Calculated properties

When GeSi3C3Sn (P3m1) is calculated with r²SCAN+rVV10, the ΔH_f is 0.35 eV atom⁻¹.